- Si–O bond cleavage in SiF3-OAs(OH)2 (a cluster model of As-doped oxide) by aqueous HF, explicit solvation by 3 further H2O, 1 mol dm⁻³ etchant, by an associative mechanism: PBE0-D3(BJ)/SMD//B3LYP-D4 (remark: this method missed its lab check) Gibbs energy of the fifth transition state relative to the separated reactants (Si-O breaks, 25 °C) 17.8 kJ/mol, Gibbs energy of the product complex relative to the separated reactants (25 °C) -9.3 kJ/mol
- the aqueous cleavage of the Si-O bond of SiF3-OSi(NH2)3 (a cluster model of silicon oxynitride) by water (helped by H3PO4), 3 further explicit waters, etchant at 1 mol/L, associative path: PBE0-D3(BJ)/SMD//B3LYP-D4 (remark: this method missed its lab check) Gibbs energy of the fifth transition state relative to the separated reactants (H transfer, 25 °C) 7.3 kJ/mol, Gibbs energy of the fifth intermediate relative to the separated reactants (adduct, 25 °C) -0.1 kJ/mol, Gibbs energy of the sixth transition state relative to the separated reactants (Si-O breaks, 25 °C) 8.4 kJ/mol, Gibbs energy of the product complex relative to the separated reactants (25 °C) -23.8 kJ/mol
- rupture of the Si–O linkage of SiF3-OSi(OH)3 (a molecular model of SiO2) in water on attack by HO2⁻ (whose O–O linkage stays intact), explicit solvation by 3 further H2O, 1 mol dm⁻³ etchant, by an associative mechanism: PBE0-D3(BJ)/SMD//B3LYP-D4 (remark: this method missed its lab check; the vibrations don't confirm a saddle) Gibbs energy of the fifth transition state relative to the separated reactants (H transfer, 25 °C) -16.8 kJ/mol
- Ge–Si bond cleavage in Ge(SiH3)F2-SiH3 (a cluster model of SiGe) by HF2⁻ in aqueous solution, explicit solvation by 3 further H2O, 1 mol dm⁻³ etchant, by an associative mechanism: LC-ωPBE-D3(BJ)/SMD//B3LYP-D4 (remark: this method missed its lab check; in ωB97M-V/SMD it lies below a neighboring minimum, so is no barrier from that side) Gibbs energy of the fifth transition state relative to the separated reactants (2 H transfers, 25 °C) 141.9 kJ/mol
- aqueous oxidation of the Si-P bond of SiH2(OH)-PH2 (a cluster model of phosphorus-doped silicon) by peracetic acid, explicit solvation by 3 extra waters, 1 molar etchant, oxidation in more than one elementary step: ωB97M-V/SMD//B3LYP-D4 (remark: this method missed its lab check; in ωB97M-V/SMD it lies below a neighboring minimum, so is no barrier from that side) Gibbs energy of the fifth transition state relative to the separated reactants (Si-P breaks and 2 H transfers, 25 °C) -303.9 kJ/mol
- HF-mediated Ge–O bond scission in the GeO2 model cluster GeF3-OGe(OH)3 in water, explicit solvation by 3 further H2O, 1 mol dm⁻³ etchant, by an associative mechanism: LC-ωPBE-D3(BJ)/SMD//B3LYP-D4 (remark: this method missed its lab check) Gibbs energy of the fifth transition state relative to the separated reactants (Ge-O breaks, 25 °C) -13.9 kJ/mol, Gibbs energy of the product complex relative to the separated reactants (25 °C) -52.4 kJ/mol
- aqueous Si-N bond scission in Si(NHSiH3)F2-NHSiH3 (a cluster representing silicon nitride) by HF in the presence of H3O⁺, associative mechanism, 3 additional explicit waters, preformed etchant complex at 1 mol/L: LC-ωPBE-D3(BJ)/SMD//B3LYP-D4 (remark: this method missed its lab check) Gibbs energy of the fifth transition state relative to the separated reactants (H transfer, 25 °C) -64.0 kJ/mol, Gibbs energy of the fifth intermediate relative to the separated reactants (adduct, 25 °C) -67.2 kJ/mol, Gibbs energy of the sixth transition state relative to the separated reactants (Si-N breaks, 25 °C) -15.4 kJ/mol, Gibbs energy of the product complex relative to the separated reactants (25 °C) -74.8 kJ/mol
- silicon nitride wet-etch step in which water, aided by H3PO4, cleaves the Si-N bond of the model cluster Si(NHSiH3)2(OH)-NHSiH3 in aqueous solution, explicit solvation by 3 further H2O, 1 mol dm⁻³ etchant, by an associative mechanism: PBE0-D3(BJ)/SMD//B3LYP-D4 (remark: this method missed its lab check; the vibrations don't confirm a saddle) Gibbs energy of the fifth transition state relative to the separated reactants (Si-O breaks, 25 °C) 51.8 kJ/mol
- H2PO4⁻-assisted hydrolysis of the Si–N bond in SiF3-N(SiH3)2 (a silicon nitride cluster model) in aqueous solution, explicit solvation by 3 further H2O, 1 mol dm⁻³ etchant, by an associative mechanism: ωB97M-V/SMD//B3LYP-D4 (remark: this method missed its lab check; in ωB97M-V/SMD it lies below a neighboring minimum, so is no barrier from that side) Gibbs energy of the fifth transition state relative to the separated reactants (Si-N breaks and H transfer, 25 °C) 5.2 kJ/mol
- the aqueous cleavage of the Si-N bond of Si(NH2)3-NHSi(CH3)3 (a cluster model of SiCN) by water (helped by H3PO4), 3 further explicit waters, etchant at 1 mol/L, associative path: PBE0-D3(BJ)/SMD//B3LYP-D4 (remark: this method missed its lab check; the vibrations don't confirm a saddle) Gibbs energy of the fifth transition state relative to the separated reactants (H transfer, 25 °C) -17.4 kJ/mol